* ML SnSe (structure type: SnS), at -2% strain along the armchair axis with the other axis held, uniform polarization reversal at fixed lattice, s is the path length over all atoms: r2SCAN+rVV10 (remark: not checked against measurements) polar displacement of the metals along the armchair axis at s = 0.08 Å 0.26 Å, polar displacement of the metals along the armchair axis at s = 0.17 Å 0.19 Å, polar displacement of the metals along the armchair axis at s = 0.24 Å 0.14 Å, polar displacement of the metals along the armchair axis at s = 0.36 Å 0.04 Å, polar displacement of the metals along the armchair axis at s = 0.42 Å 0.00 Å